Calculated properties

Crystal, Space group, Case, Method, Remark, Substitution energy [eV]
Si7C4Ge3, P1, "nitrogen dopant on a carbon site (site 1 of 4), 1 in 8", DFT-LDA, doubtful: it includes the strain energy of another functional's geometry, -1.3